Simulation summary

SiO$_{2}$(101) (α-cristobalite, 4.9 single silanols/nm²), band of the antisymmetric C-H stretch of CH2 bonded to C and Si (mixed with the antisymmetric C-H stretch of CH2 bonded to two C; one mode per cell) at the reacting site after the step O-H* + Si(nPr)Cl3 → O-Si(nPr)Cl2* + HCl, cell area 1.6 nm² by rev-vdW-DF2 (remark: not checked against measurements; the product may have lower forms) → integrated IR absorption intensity per cell, polarised along the surface normal 0.3 km/mol
β-Si3N4(0001) with 6.0 NH2 and 6.0 NH per nm², band of the antisymmetric N-H stretch of weakly hydrogen-bonded NH2 bonded to Hf and Si (one mode per cell) at the reacting site after the step N-H* + Hf(OMe)4 → N-Hf(OMe)3* + MeOH, 1.5 nm² cell by DFT (PBEsol) (remark: not checked against measurements; the product may have lower forms) → integrated IR absorption intensity per cell, polarised along the surface normal 3.9 km/mol